Compound  Space group  Case  Theory  Remark  Result
bixbyite In₂O₃  -  nearest-neighbor Va(In)–Mg(In) pair, on In bonded to 6 O at 2.18 Å on average and In bonded to 6 O at 2.19 Å on average, magnetization 4 μB per cell at charge +2 and 3 μB per cell at charge +1  DFT-r2SCAN  the same atoms are lower as another defect; one charge would lose its carrier to a band; the host also self-traps holes; from an extrapolated curve; such barriers missed their lab check, and real ones can be far lower  Marcus hole-capture barrier, q = +1 0.20 eV
rutile GeO₂  P4₂/mnm  Co(Ge), N↑ − N↓ equivalent to 0 μB at q = -1 and 1 μB at q = -2, higher-lying local minimum at q = -2  DFT-r2SCAN  a lower electronic state was found; a real capture probably passes through an excited state; one charge would lose its carrier to a band; from an extrapolated curve; such barriers missed their lab check, and real ones can be far lower  Marcus electron-capture barrier, q = -1 0.80 eV; Marcus hole-capture barrier, q = -2 1.49 eV
β-Si3N4  P63/m  C on Si's site next to C on Si's site, net spin 0 μB at charge -2 and 1 μB at charge -3, in a metastable form at charge -2  DFT-HSE06  it has rearranged away from the named sites; one charge is never the lowest (negative U); other motions may carry the capture; the carrier changes its orbital on the way; one vibration describes it poorly; such barriers missed their lab check, and real ones can be far lower  Marcus hole-capture barrier, q = -3 0.30 eV
wurtzite OZn  -  As(O), N↑ − N↓ equivalent to 1 μB at q = +2 and 2 μB at q = +1, higher-lying local minimum at q = +2  DFT-HSE06  one charge is never the lowest (negative U); a lower electronic state was found; such barriers missed their lab check, and real ones can be far lower  Marcus electron-capture barrier, q = +2 1.15 eV; Eb,p (classical, CC diagram, q = +1 before capture) 0.02 eV; Marcus hole-capture barrier, q = +1 0.03 eV
cubic InP  F4̄3m  Ta(In), spin-polarized, total moment 0 μB at charge state +2 and 1 μB at charge state +1  DD-r2SCAN  the carrier changes its orbital on the way; such barriers missed their lab check, and real ones can be far lower  Marcus electron-capture barrier, q = +2 0.97 eV; Eb,p (classical, CC diagram, q = +1 before capture) 0.32 eV; Marcus hole-capture barrier, q = +1 0.31 eV
hexagonal GaN  -  nearest-neighbor Va(Ga)–Fe(Ga) pair, spin-polarized, total moment 2 μB at charge state 0 and 3 μB at charge state -1  DFT-r2SCAN  the spin is unsure; may be a broken-symmetry spin state; such barriers missed their lab check, and real ones can be far lower  Marcus electron-capture barrier, q = 0 0.77 eV; Eb,p (classical, CC diagram, q = -1 before capture) 0.33 eV; Marcus hole-capture barrier, q = -1 0.27 eV
cubic Y2O3  Ia-3  Mn on Y's site, on the Y site with 6 O neighbours at a mean 2.28 Å, net spin 4 μB at charge 0 and 5 μB at charge -1  DFT-HSE06  the carrier changes its orbital on the way; the host also self-traps holes; such barriers missed their lab check, and real ones can be far lower  Marcus hole-capture barrier, q = -1 0.13 eV
alpha-Al₂O₃  R3̄c  As(O), spin-polarized, total moment 1 μB at charge state +4 and 0 μB at charge state +3  DFT-r2SCAN  it has rearranged away from the named sites; an unsure charge correction; such barriers missed their lab check, and real ones can be far lower  Marcus electron-capture barrier, q = +4 1.78 eV; Eb,p (classical, CC diagram, q = +3 before capture) 0.11 eV; Marcus hole-capture barrier, q = +3 0.08 eV
diamond cubic Si  Fd-3m  Au on Si's site next to Sn on Si's site, net spin 2 μB at charge +1 and 1 μB at charge 0  HISS  the spin is unsure; the carrier changes its orbital on the way; such barriers missed their lab check, and real ones can be far lower  Marcus electron-capture barrier, q = +1 0.96 eV; Marcus hole-capture barrier, q = 0 0.13 eV
m-HfO₂  -  nearest-neighbor Va(O)–Si(Hf) pair, 3-fold Hf-coordinated O site, mean distance 2.08 Å, total magnetic moment 0 μB for q = 0 and 1 μB for q = -1  DFT-r2SCAN  one vibration describes it poorly; the host also self-traps holes; from an extrapolated curve; such barriers missed their lab check, and real ones can be far lower  Marcus hole-capture barrier, q = -1 1.20 eV
low quartz (O₂Si)  -  nearest-neighbor P(Si)–C(O) pair, spin-polarized, total moment 2 μB at charge state +1 and 1 μB at charge state 0  HISS  such barriers missed their lab check, and real ones can be far lower  Marcus electron-capture barrier, q = +1 2.25 eV; Eb,p (classical, CC diagram, q = 0 before capture) 1.42 eV; Marcus hole-capture barrier, q = 0 1.24 eV
zinc-blende GaAs  F-43m  Be on Ga's site next to a vacancy of Ga, net spin 3 μB at charge -1 and 2 μB at charge -2, in a metastable form at charge -1  HISS  the spin is unsure; the pair isn't bound at some charges; the carrier changes its orbital on the way; such barriers missed their lab check, and real ones can be far lower  Marcus electron-capture barrier, q = -1 0.93 eV; Marcus hole-capture barrier, q = -2 0.09 eV
HfO₄Zr  Pc  Oᵢ, N↑ − N↓ equivalent to 0 μB at q = +2 and 1 μB at q = +1, higher-lying local minimum at q = +1  DFT-HSE06  one charge is never the lowest (negative U); the carrier changes its orbital on the way; from an extrapolated curve; such barriers missed their lab check, and real ones can be far lower  Marcus electron-capture barrier, q = +2 0.06 eV
4H-CSi  P6₃mc  nearest-neighbor Sc(Si)–Sc(Si) pair, both on k sites of Si, spin moment 0 μB in charge state 0 and 1 μB in charge state -1, metastable in charge state -1  DFT-HSE06  the spin is unsure; may be a broken-symmetry spin state; such barriers missed their lab check, and real ones can be far lower  Marcus hole-capture barrier, q = -1 0.01 eV
2H-WS2  P63/mmc  C on S's site, net spin 0 μB at charge 0 and 1 μB at charge -1  DD-r2SCAN  such barriers missed their lab check, and real ones can be far lower  Marcus hole-capture barrier, q = -1 0.48 eV
anatase O₂Ti  I4₁/amd  Mg(Ti), spin-polarized, total moment 2 μB at charge state +2 and 1 μB at charge state +1  DFT-HSE06  the same atoms are lower as another defect; the carrier changes its orbital on the way; such barriers missed their lab check, and real ones can be far lower  Marcus electron-capture barrier, q = +2 0.84 eV
GaInO₄Zn  P2/m  nearest-neighbor N(O)–Li(Zn) pair, ordered cation arrangement, at the O site with 2 Ga and 2 Zn nearest neighbours, mean distance 2.03 Å, net magnetization 2 μB in charge state +2 and 1 μB in charge state +1, metastable structure in charge state +1  DFT-HSE06  one charge is never the lowest (negative U); such barriers missed their lab check, and real ones can be far lower  Marcus electron-capture barrier, q = +2 0.03 eV; Eb,p (classical, CC diagram, q = +1 before capture) 0.02 eV; Marcus hole-capture barrier, q = +1 0.02 eV
A-La₂O₃  -  Co(La), N↑ − N↓ equivalent to 3 μB at q = -1 and 2 μB at q = -2, higher-lying local minimum at q = -1  HISS  it has rearranged away from the named sites; the carrier changes its orbital on the way; such barriers missed their lab check, and real ones can be far lower  Marcus electron-capture barrier, q = -1 0.02 eV
beta-Ga2O3  C2/m  K on Ga's site, on the Ga site with 6 O neighbours at a mean 2.00 Å, net spin 0 μB at charge 0 and 1 μB at charge -1  HISS  a lower electronic state was found; one charge is never the lowest (negative U); one vibration describes it poorly; the host also self-traps holes; from an extrapolated curve; such barriers missed their lab check, and real ones can be far lower  Marcus hole-capture barrier, q = -1 0.25 eV
zircon (O₄SiZr)  -  F(O), spin-polarized, total moment 0 μB at charge state +1 and 1 μB at charge state 0  DD-r2SCAN  one charge is never the lowest (negative U); the carrier changes its orbital on the way; such barriers missed their lab check, and real ones can be far lower  Marcus electron-capture barrier, q = +1 0.02 eV
diamond-cubic Ge  Fd3̄m  nearest-neighbor Va(Ge)–P(Ge) pair, spin-polarized, total moment 0 μB at charge state -1 and 1 μB at charge state -2  DFT-HSE06  the spin is unsure; other motions may carry the capture; depends on the cell's size; such barriers missed their lab check, and real ones can be far lower  Marcus hole-capture barrier, q = -2 0.40 eV
rutile SnO2  P42/mnm  Hg on Sn's site, net spin 2 μB at charge 0 and 1 μB at charge -1  DFT-HSE06  such barriers missed their lab check, and real ones can be far lower  Marcus electron-capture barrier, q = 0 0.09 eV; Eb,p (classical, CC diagram, q = -1 before capture) 0.27 eV; Marcus hole-capture barrier, q = -1 0.21 eV
hexagonal BN  -  N(B), spin-polarized, total moment 1 μB at charge state +1 and 0 μB at charge state 0  HISS  other motions may carry the capture; such barriers missed their lab check, and real ones can be far lower  Marcus electron-capture barrier, q = +1 2.03 eV
monoclinic ZrO2  P21/c  interstitial O, net spin 0 μB at charge 0 and 1 μB at charge -1  HISS  a lower electronic state was found; one charge is never the lowest (negative U); one vibration describes it poorly; the host also self-traps holes; from an extrapolated curve; such barriers missed their lab check, and real ones can be far lower  Marcus hole-capture barrier, q = -1 0.01 eV